Computed values

We ran r²SCAN+rVV10 on C22H26CuF6N6O2Si (P-1) and found that its onset of opposite-spin states below the top of the valence band is 0.10 eV and its width of the fully spin-polarized energy window above the CBM is 1.10 eV.
When K2NiFe(CN)6 (Fm-3m) is calculated with r2SCAN meta-GGA, the onset of opposite-spin states below the top of the valence band is 0.02 eV and the width of the fully spin-polarized energy window above the CBM is 0.99 eV.
We ran r2SCAN meta-GGA on Eu2Mo3O12 (C2/c) and found that its onset of opposite-spin states below the top of the valence band is 0.14 eV and its width of the fully spin-polarized energy window above the CBM is 3.16 eV.
We ran r²SCAN+U on CaCu3Ga2Ru2O12 (Pn-3) and found that its onset of opposite-spin states below the top of the valence band is 0.40 eV and its width of the fully spin-polarized energy window above the CBM is 0.91 eV.